Computed values

crystal & symmetry & system & theory & remark & result \\
\hline
gamma-TeO2 & P212121 & (100) surface, 10.7 Å film & LDA & - & conduction band minimum below the vacuum level 4.19 eV \\
BaIrP & #198 & point defect Xe_{i}^0, relative to the pure elements, supercell of 48 atoms & HSE06 & doubtful: it includes the strain energy of another functional's geometry & energy of formation 7.59 eV \\